Computed values

Task: estimate the r²SCAN result for AlAs(001) covered by NiAl.
Answer: interfacial energy 1.34 J/m2

Task: estimate the r2SCAN+rVV10 with HSE06 band edges result for the MoSi2(101) [I4/mmm]/Te(10-10) [P3_121] interface (remark: this method failed a lab check: a barrier's change between two metals on one substrate).
Answer: electron barrier height 0.20 eV and hole barrier height 0.22 eV

Task: estimate the r²SCAN result for Ge(100) covered by PdSb.
Answer: interfacial energy 0.65 J/m2

Task: estimate the r2SCAN+rVV10 with HSE06 band edges result for Pca21 PtGeSe(010) on P4/nmm BaZrN2(001).
Answer: hole barrier from PtGeSe into BaZrN2 -0.52 eV and electron barrier from BaZrN2 into PtGeSe -1.61 eV

Q: What does r2SCAN+rVV10 give for Pm-3n W(110) on Pm-3m SrZrO3(110)?
A: The shortest interfacial contact distance is 1.89 Å and the interfacial dipole is 1.40 eV.

Q: What does r2SCAN+rVV10 give for NbTe2(10-1) [C2/m] deposited on La2Hf2O7(110) [Fd-3m] (remark: this method failed a lab check: work of separation)?
A: The work of separation W_sep is 0.38 J/m2.

Task: estimate the r2SCAN with HSE06 band edges result for IrSi on an a-Al2O3 substrate (remark: a learned potential made the glass; doubtful).
Answer: hole barrier height 3.978 eV

Q: What does r²SCAN give for BeTe(110) covered by RuO2?
A: The interfacial energy is -3.97 J/m2.

Task: estimate the r2SCAN with HSE06 band edges result for crystalline Hf3NbN4 on an a-ZrO2 substrate, with 7 interfacial O atoms per nm² (remark: a learned potential made the glass; doubtful).
Answer: hole barrier height 3.425 eV

Q: What does r2SCAN+rVV10 give for Zr5Te4(110) [I4/m] deposited on YGe3(021) [Cmcm]?
A: The work of separation W_sep is 1.07 J/m2, the shortest interfacial contact distance is 2.57 Å and the interfacial contact potential is -0.91 eV.

Task: estimate the HSE06+SOC result for InAsP (P fraction 0.75)/InGaP (In fraction 0.875), strained to InP (001).
Answer: electron barrier from InAs0.25P0.75 into In0.875Ga0.125P 0.126 eV, hole barrier from InAs0.25P0.75 into In0.875Ga0.125P 0.125 eV, calculated band gap of InAs0.25P0.75 1.094 eV and calculated band gap of In0.875Ga0.125P 1.345 eV

Q: What does HSE06+SOC give for ZnSe/Hg0.0625Zn0.9375S0.3125Se0.6875, strained to ZnSe (110)?
A: The electron barrier from ZnSe into Hg0.0625Zn0.9375S0.3125Se0.6875 is -0.182 eV, the hole barrier from ZnSe into Hg0.0625Zn0.9375S0.3125Se0.6875 is 0.054 eV, the calculated band gap of ZnSe is 2.323 eV and the calculated band gap of Hg0.0625Zn0.9375S0.3125Se0.6875 is 2.196 eV.

Q: What does r²SCAN give for crystalline Ti3Al on an a-Al2O3 substrate (remark: a learned potential made the glass; this method failed its lab check)?
A: The Φm,eff is 3.697 eV.

Task: estimate the r2SCAN+rVV10 result for Tm(0001) [P6_3/mmc] deposited on Ni3Sn4(20-1) [C2/m].
Answer: work of separation W_sep 3.10 J/m2, shortest interfacial contact distance 2.55 Å and interfacial contact potential -0.92 eV

Task: estimate the r²SCAN result for Ca5Si3 on c-BN(001).
Answer: interfacial energy 3.06 J/m2

Q: What does r2SCAN+rVV10 give for RuAl(110)/MgSiN2(100) (β-NaFeO2 type)?
A: The metal–substrate distance is 1.90 Å.

Q: What does r2SCAN+rVV10 with HSE06 band edges give for the CuInSe2(110) [I-42d]/AlAs(110) [F-43m] heterojunction (remark: this method missed its lab check)?
A: The electron barrier from AlAs into CuInSe2 is -1.03 eV.

Task: estimate the r²SCAN result for NiSi on GaSb(001).
Answer: interfacial energy 1.23 J/m2

Q: What does r2SCAN+rVV10 give for WTeSe on Mo0.5W0.5Se2?
A: The Eb is 17.47 meV/Å^2, the d_int is 3.53 Å and the interfacial dipole is 0.005 eV.

Task: estimate the r2SCAN+rVV10 result for Ag(001)/NiGe(210) (MnP type).
Answer: work of separation W_sep 1.88 J/m2, adhesion work (no more than twice the surface energy of the metal) 1.88 J/m2, contact angle 63 deg and metal–substrate distance 1.80 Å

Q: What does r2SCAN+rVV10 give for SrZn2As2(0001) [P-3m1] deposited on MnTe(0001) [P6_3/mmc]?
A: The work of separation W_sep is 0.34 J/m2, the shortest interfacial contact distance is 2.90 Å and the interfacial dipole is -0.08 eV.

Q: What does r²SCAN give for β-Ga2O3(-201) covered by VB2?
A: The interfacial energy is 0.08 J/m2.

Q: What does r²SCAN give for diamond(110) covered by MoSi2?
A: The interfacial energy is 5.03 J/m2.

Task: estimate the r2SCAN+rVV10 result for TaSi2(0001) [P6_422] deposited on Mo2GaC(0001) [P6_3/mmc].
Answer: work of separation W_sep 5.20 J/m2, shortest interfacial contact distance 2.47 Å and interfacial contact potential -0.51 eV